Calculated properties

Q: What does vdW-DF-cx give for HgPbS₂ (P4̄m2)?
A: The volume is 30.3 Å³ per atom.

Q: What does HSE06 give for PbHgSe₂ (Pnma) (remark: doubtful: it includes the strain energy of another functional's geometry)?
A: The relative energy vs. the P3m1 polymorph is 10.64 meV atom⁻¹.

Task: estimate the HISS result for NiCo₂Ir₂ZnGa₂ (P4mm).
Answer: magnetic moment per atom 0.48 μ_B/atom

Task: estimate the LDA result for Bi₂YS₄I (C2/m) (remark: doubtful: it includes the strain energy of another functional's geometry).
Answer: formation energy per atom -1.07 eV/atom

Task: estimate the HSE06 result for Al5P2AsSb2 (R3m) (R3m order with 43% unlike pairs).
Answer: computed Eg 1.19 eV

Q: What does optB88-vdW give for PbO₂ (I4₁/amd) (+2% (100) biaxial strain)?
A: The D(E) averaged from about 0.2 eV below to about 0.2 eV above EF is 0.598 states/eV per atom.

Q: What does CHGNet 0.3.0 (machine-learned potential) give for Zn₂Ge₂PAs₃ (P1) (uniaxial [100] strain of -2%)?
A: The E(ε) − E(0) is 0.773 meV atom⁻¹ and the uniaxial stress (+ tensile, − compressive) is -0.527 GPa.

Task: estimate the HSE06+D3 result for Ge₂H₆Cl₅SeTa (Cmc2₁).
Answer: computed minimum direct band gap 3.557 eV